the Ru/o-HfO₂/Ru stack in short circuit ((111)-oriented Pca2_1 film, (0001)-oriented metal) (6 cation planes thick, hcp Ru strained to fit the film, abrupt single-domain model, polarization counted from cubic fluorite, with 1/2 F added for each outermost cation at its top interface, polarized away from the top interface) was studied in HSE06 band edges on the r2SCAN+rVV10 line-up (remark: this method missed its lab check), where its electron barrier (interface that the polarization points away from) equals 3.01 eV, its electron barrier (interface that the polarization points toward) equals 2.79 eV, its hole barrier (interface that the polarization points away from) equals 3.09 eV and its hole barrier (interface that the polarization points toward) equals 3.32 eV.
Within HSE06 on r2SCAN+rVV10 geometries, the non-polar Pbcn phase of HfO₂ with 6.25% of the cations replaced by Al and 6.25% by Nb (lattice-matched to the polar phase's (001) plane under -2% biaxial strain, own minimum-energy orientation, cation disorder from a single Hf₂₈Al₂Nb₂O₆₄ SQS) (remark: not checked against measurements) is found to have a highest filled level relative to the polar Pca21 film's (aligned at the anions) of -0.33 eV and a lowest empty level relative to the polar Pca21 film's (aligned at the anions) of 0.02 eV.
Ru substituting for Al at the coincidence interface of Al3Sc(111) with O-terminated α-quartz SiO2(0001) (substituting for Al 3.0 Å from the interface plane, one solute atom per 0.87 nm², matched at 3:4 surface cells, rotated by 30°, SiO2 strained by 1.7% and 1.7%) was studied in DFT (r2SCAN) (remark: not checked against measurements; an idealized interface, with no sites tried inside the SiO2; the partner has distorted; a lower structure may exist), where its segregation energy from a substitutional site in bulk Al3Sc (negative if bound) equals -0.04 eV.
Within hybrid DFT (HSE06), a B-on-Zn substitution in ordered ZnSe0.25S0.75 (space group #215) (atomically ordered alloy, each species in equilibrium with its pure elemental phase) (remark: not checked against measurements) is found to have a formation energy with Fermi level in mid gap of 2.21 eV, a most stable charge with Fermi level in mid gap of 1 e and a formation energy with Fermi level at valence band top (charge +1) of 0.69 eV.
Within HSE06 on r2SCAN+rVV10 geometries, rock salt Zn0.67Mg0.33O with La on 8.33% of the cation sites and compensating vacancies on 4.17% of the cation sites (stress-free, one quasi-random Zn26Mg16La4O48 cell) (remark: this method missed its lab check) is found to have a theoretical band gap (counting any defect levels) of 3.71 eV.
An As–vacancy defect pair (As_N–v_N) in wurtzite gallium nitride (N↑ − N↓ equivalent to 0 μB at q = +3 and 1 μB at q = +2, higher-lying local minimum at q = +2) was studied in HSE06 + one-dimensional multiphonon theory (remark: one charge is never the lowest (negative U); the repulsion is overstated; such values missed their lab check badly, and real capture can be far faster), where its direct multiphonon capture cross-section at 300 K (hole capture at charge +2) equals 1.1e-19 cm², its direct multiphonon capture cross-section at 150 K (hole capture at charge +2) equals 5.1e-21 cm², its direct multiphonon capture cross-section at 450 K (hole capture at charge +2) equals 4.1e-19 cm², its direct multiphonon capture coefficient at 300 K (hole capture at charge +2) equals 1.1e-12 cm³/s and its activation energy of the capture cross-section near 300 K (hole capture at charge +2) equals 0.10 eV.
Within PBE0-D3(BJ)/SMD//B3LYP-D4, Si–O scission in Si(OH)₃-OH by HF₂⁻(aq) (associative pathway, 4 additional explicit waters, etchant concentration 1 mol/L) (remark: this method missed its lab check; the change with temperature is unreliable) is found to have a log10 of the Eyring rate per bond in s⁻¹ (80 °C, 1 mol/L of etchant) of 3.7.
Within rev-vdW-DF2//r2SCAN+rVV10, the reaction 1/2 N2(g) → N(surface) on tungsten (110) surface, bare before adsorption, with 4.7 × 10¹⁴ N atoms/cm² adsorbed (surface area of 0.85 nm² per cell) (remark: r2SCAN+rVV10 missed its lab check) is found to have a mean reaction energy (from zero up to this coverage) of -1.98 eV and a mean reaction energy (from 3.5 per nm² up to this coverage) of -1.73 eV.
Within r2SCAN ΔSCF on r2SCAN+rVV10 geometries, a surface N atom (bonded to 2 Si, and to C of the adsorbate; 0.2 Å below the adsorbate-free surface's top heavy atom) beside reacted hexafluorobutadiene (split into C2F3 (on N and Si), C2F2 (on N and Si) and F (on Si)) on bare β-Si3N4(0001) (coverage 0.67 per nm²) (remark: its lab check passed, but had no case like this; the surface is metastable, as it has a lower form; other products may be lower) is found to have an initial-state part of the N 1s shift (relative to the substrate's own line) of 2.90 eV.
A surface Al atom (bonded to 9 Al, and to N of the adsorbate; 0.1 Å above the adsorbate-free surface's top heavy atom; one of 2 alike) beside the adsorbed product of the step NH3 → NH2* + H* (NH3 dissociates at a bond to H) on bare (111)-oriented aluminum surface (surface coverage 0.91 nm⁻²) was studied in r2SCAN+rVV10 (remark: the product may have lower forms), where its shortest bond length Al-Al equals 2.78 Å, its longest bond length Al-Al equals 3.01 Å and its bond length Al-N (to the adsorbate) equals 1.99 Å.
germanium diffusion along the coincidence-site-lattice interface between copper (111) and nitrogen-terminated TiN(111) (4:3 coincidence cell, rotation angle 30°, TiN strained by -2.4% and -2.4%) was studied in DFT (r2SCAN) (remark: this method missed its lab check; an idealized interface), where its segregation energy from its most stable site in bulk Cu (negative if bound) equals 0.06 eV.
MgZnO2 (Pmc21) with In on 6.25% of the Zn sites (1.3×10²¹ cm⁻³) (ordered alloy, periodic array of neutral dopants, at the undoped r2SCAN lattice, no spin-orbit coupling) was studied in LAK on r2SCAN geometries (remark: the same calculation in HSE06 missed its lab check), where its optical effective mass along a (undoped host with as many electrons in rigid bands) equals 0.496 m_e, its optical effective mass along b (undoped host with as many electrons in rigid bands) equals 0.514 m_e and its optical effective mass along c (undoped host with as many electrons in rigid bands) equals 0.505 m_e.
An O atom (neighbours Ga at 2.02 Å (which has 5 O), In at 2.07 Å (5 O), In at 2.11 Å (5 O), Ga at 2.20 Å (5 O); 2.73 Å from the defect) at an O vacancy (charge 0; the missing O was bonded to 2 In and 2 Ga; nearest metals Ga at 1.5 Å, In at 1.9 Å, In at 2.3 Å, Ga at 2.5 Å and Ga at 3.4 Å) in a-In-Ga-O (cation ratio In:Ga = 1:2) was studied in r2SCAN with a full core hole (remark: such values missed their lab check; a learned potential made the glass), where its shift of the onset of the O K-edge absorption (relative to the same atom without the defect) equals -0.23 eV and its shift of the centroid of the O K-edge absorption (relative to the same atom without the defect) equals -0.06 eV.
Within r2SCAN ΔSCF on r2SCAN+rVV10 geometries, a surface Al atom (bonded to 3 N; 1.9 Å below the adsorbate-free surface's top heavy atom) beside intact adsorbed InMe3 on AlN(0001) with 75% F coverage relative to the top-layer Al sites (surface coverage 1.00 nm⁻²) (remark: its lab check passed, but had no case like this; the slab has an unscreened polarization field; partly dissociated, with a bond stretched by over 18%; at best metastable, as a reacted form is lower; a bond of the surface opens) is found to have a final-state (screening) part of the Al 2p3/2 shift (relative to the substrate's own line) of 0.03 eV.
Within PBEsol on r2SCAN geometries, Ag diffusing by the vacancy mechanism in AuAl₂ (purple plague) (space group Fm-3m) (substituting for Al, as a complex with a vacant Al site) (remark: the same calculation in r2SCAN missed its lab check) is found to have an activation energy of diffusion at a fixed vacancy concentration of 0.86 eV.
Within HSE06 on r2SCAN geometries, a Zn atom (bonded to 5 O at 1.94 to 2.23 Å) in amorphous multicomponent oxide with In, Ga and Zn cations in a mole ratio of 1:4:1 (non-defective cell, melt-quench realization 6) (remark: such values missed their lab check; a learned potential made the glass) is found to have a quadrupole coupling C_Q of ⁶⁷Zn of 13.5 MHz.
Within RPBE//rev-vdW-DF2, the reaction Ta(N(CH3)2)5* + H* → Ta(N(CH3)2)4* + HN(CH3)2* on N-terminated ε-TaN(10-11) (remark: the barrier may be far too high, as the path may not begin at the reactant's lowest pose; only an estimate, as no saddle converged) is found to have an activation barrier from the separately adsorbed reactants of 1.61 eV.
the dissociation step Ni(CH₂CHCH₂)₂(ad) → Ni(CH₂CHCH₂)(ad) + CH₂CHCH₂(ad) on Al/Ni-terminated NiAl(110) precovered with 22.4 × 10¹⁴ Ni atoms/cm² (in-plane cell area 0.94 nm²) was studied in RPBE//rev-vdW-DF2 (remark: the barrier may be too high, as the path starts above the reactants' lowest state; the saddle has no imaginary mode on a rigid slab; the surface itself rearranges; the layer rearranges into a higher form than its reference, and a lower one may exist; the saddle is mainly another motion than the bond's breaking), where its energy of the transition state relative to the gas-phase reactant equals -1.66 eV.
Within transition-state theory on RPBE with r2SCAN+rVV10's prefactor, one adsorbed Mn atom on a (110)-oriented Cu substrate compressed by 1.5% along both in-plane directions (remark: not checked against measurements) is found to have a rate per path of hopping in the easiest direction (25 °C) of 6.4e+09 s⁻¹, a rate per path of hopping in the easiest direction (100 °C) of 2e+10 s⁻¹ and a rate per path of hopping in the easiest direction (250 °C) of 7.5e+10 s⁻¹.
Within r2SCAN+rVV10, the reaction Sb(CH3)3(g) → Sb(CH3)2* + CH3* (dissociative adsorption; Sb(CH3)2 goes to the P atom and CH3 to the Ga atom) at the two atoms of one dimer (bare Ga and bare P) on clean GaP(001) (2×4) surface reconstructed with mixed dimers (in-plane supercell area of 2.36 nm²) is found to have a length of the new Sb-P bond in the product of 2.48 Å and a length of the new C-Ga bond in the product of 1.99 Å.
A Cl–Mg defect pair (Cl_C–Mg_Si) in 4H-silicon carbide (space group P6₃mc) (4H polytype, charge +1, Cs symmetry, atom: the defect's Mg, with 3 C and 1 Cl as neighbours) was studied in DFT (r2SCAN) (remark: the structure may be metastable in r2SCAN), where its on-site force constant (stiffest axis, with all other atoms held) equals 19.3 eV/Å², its on-site force constant (middle axis, with all other atoms held) equals 18.6 eV/Å² and its on-site force constant (softest axis, with all other atoms held) equals 9.98 eV/Å².
a 5-atom Rh cluster adsorbed on Si(111) whose top Si atoms each carry one CH₃ (most stable configuration found, no reaction with the surface) was studied in DFT-PBEsol (remark: the same calculation in r2SCAN+rVV10 missed its lab check; an atom lies within the surface; may include a change of the surface itself; the lowest form lies wholly beneath the top layer; a much lower form may have been missed; the flat form isn't level), where its energy per atom relative to the bulk metal equals -0.12 eV and its binding energy per atom against free atoms (positive if bound) equals 6.80 eV.
The etch step (*O)SiF3 + *Si-F → *O-*Si + SiF4(g) (SiF4 leaving, with a neighbour's F; once the site has reacted with 2 HF) on amorphous SiO2 with 4.1 F per nm² (at the Si that starts bonded to F at 1.56, F at 1.57, F at 1.57 and O at 1.60 Å, whose 1.60 Å bond breaks, 1.45 nm² cell) was studied in HSE06-D3(BJ)//r2SCAN+rVV10 with a ωB97M-V cluster correction (remark: r2SCAN+rVV10 missed its lab check on desorption; one patch of a glass that a learned potential made; one site of one small amorphous model; the surface is metastable, as it has a lower form), where its reaction energy (to the separated products) equals 2.61 eV and its desorption energy of the gaseous product equals 0.48 eV.
An O atom (bonded to 1 In and 2 Ga; 2.75 Å from the defect) at an O vacancy holding one H (charge -1; as H on metal; the missing O was bonded to 2 In and 2 Ga; nearest metals Ga at 1.8 Å, In at 2.4 Å, Ga at 2.5 Å, In at 3.1 Å and In at 3.3 Å) in amorphous multicomponent oxide with In, Ga and Zn cations in a mole ratio of 2:3:1 was studied in HSE06 on r2SCAN geometries (remark: such values missed their lab check; a learned potential made the glass; it may ionize in a larger cell; metals trap two of the electrons, and in HSE06 such forms are almost never as stable as charge +1), where its quadrupole coupling C_Q of ¹⁷O equals 4.33 MHz.
Within LAK ΔSCF on r2SCAN geometries, an O atom (bonded to 2 Si at 1.68 to 1.71 Å and 1 Ti at 2.54 Å; 2.3 Å from the defect's centre; 2.3 Å into the amorphous SiO2 from the electrode's outer plane) at an O vacancy (2.0 Å into the amorphous SiO2 from the electrode's outer plane) in a stack of TiN(001)–amorphous SiO₂–TiN(001) junction with O added at an areal density of 1.7 nm⁻² (remark: atoms' shifts narrowly missed their lab check; one small model of the interface) is found to have a core-level O 1s binding-energy shift (relative to the same atom without the defect) of -0.29 eV.
Within r2SCAN on r2SCAN+rVV10 geometries, the reaction Si-O + H2 → Si-H + H-O of one molecule with one Si-O bond in Si₄O₅N₂ in non-crystalline form (one site chosen for a low TS energy: bond length 1.69 Å, Si under attack bound to 3 N and 1 O, departing O bound to 2 Si, ∠Si–O–Si = 94°) (remark: barely checked against measurements; a learned potential made the glass; other bonds change too; probably about 0.2 eV too low, to judge by coupled cluster on molecules) is found to have a transition-state energy (relative to the free gas and the empty glass) of 1.63 eV and an activation barrier (from the molecule's lowest state beside the bond) of 1.60 eV.
a •C≡Si_3 centre near the polar-face 4H-SiC/SiO₂ interface (0.8 Å into the 4H-SiC from interface 2, the C face, (000-1), of 4H-SiC against SiO2, total charge 0, reaction: C• + H2 → C-H + H) was studied in LC-ωPBE (remark: one path at one site in one model; the same calculation in HSE06 missed its lab check), where its reaction energy from separated reactants to separated products equals 0.09 eV.
Al(CH₃)₂Cl on CH₃O-covered, Al-terminated Al₃Ta(110) (CH₃O coverage 8.6 nm⁻²) (in-plane cell area 1.4 nm²) was studied in rev-vdW-DF2 (remark: this method missed its lab check on clean surfaces; an adsorbed state may be short-lived; the layer has a lower arrangement that the search missed), where its adsorption energy (negative if bound) equals -0.48 eV.
Within transition-state theory with Eckart tunneling on CCSD(T)//ωB97X-D3(BJ), gas-phase ligand exchange between WH(O)₂Cl and AlH₃ to form WH₂(O)₂ and AlH₂Cl (remark: not checked against measurements; in ωB97M-V at 300 °C it's limited by collisions, so only an upper bound; overstated, as the saddle lies below the reactants; the pair may be trapped as a complex; its basis overbinds saddles with such heavy atoms, so the barrier is probably too low) is found to have a log10 of the rate constant in cm³ molecule⁻¹ s⁻¹ (100 °C, high-pressure limit) of -9.4, a log10 of the rate constant in cm³ molecule⁻¹ s⁻¹ (200 °C, high-pressure limit) of -9.3, a log10 of the rate constant in cm³ molecule⁻¹ s⁻¹ (300 °C, high-pressure limit) of -9.3 and a log10 of the rate constant in cm³ molecule⁻¹ s⁻¹ (400 °C, high-pressure limit) of -9.3.
Er replacing Zn (Er_Zn) in ordered Mg₀.₅Zn₀.₅O (space group Pmc2₁) (ordered alloy) was studied in DD-RSH-CAM + a hydrogenic model with r2SCAN's band mass (remark: the host's gap may be too wide; this method missed its lab check; 4f levels left out), where its transition level above valence band (+1/0) equals 5.65 eV and its transition level below conduction band (+1/0) equals 0.08 eV.
The bound B–vacancy pair, with the vacancy on the Al site, in ScAl (space group Pm-3m) (8 Sc and 6 Al around the boron atom) was studied in PBEsol on rescaled r2SCAN geometries (remark: not checked against measurements), where its binding energy of interstitial B to the vacancy (positive if they attract, without zero-point energy) equals 0.97 eV and its binding energy of interstitial B to the vacancy (positive if they attract, with zero-point energy from r2SCAN) equals 1.04 eV.
A Si–Sr defect pair (Si_La–Sr_La) in A-type lanthanum oxide (charge +1, spin 1/2, about C1 symmetry, nucleus: La with 7 O at 2.34 to 2.77 Å, 2.77 Å from the atom with the most spin) was studied in PBEsol on HSE06 geometries (remark: a lower, rearranged state exists; the isotropic part lacks core polarization), where its isotropic ¹³⁹La hyperfine coupling a equals -10.6 MHz and its axial ¹³⁹La hyperfine coupling b (A∥ = a + 2b) equals -0.76 MHz.